DFT results

[r²SCAN on r²SCAN+rVV10 geometries] uncovered (110) face of molybdenum, S atom (in C2H5S; bonded to C, and to 3 Mo of the surface) of the adsorbed product of the step EtSH → SEt* + H* (EtSH dissociates at a bond to H), 0.89 nm⁻² coverage (remark: the product may have lower forms): ground-state QTAIM charge of S = -0.69 e, Bader atomic charge q(S) in the core-hole final state, hole charge counted = -0.57 e, screening electrons gained by the adsorbate with the core hole (Bader count, which overstates charge transfer) = 0.76